1. amorphous InGaZnO4 of low density (4.75 g/cm³), O atom (bonded to 1 In, 1 Ga and 1 Zn at 1.89 to 2.04 Å), defect-free, quenched sample 7: r²SCAN (remark: such values missed their lab check; a learned potential made the glass; the sign means little, as η is near 1) quadrupole coupling C_Q of ¹⁷O -3.84 MHz, field-gradient asymmetry η 0.97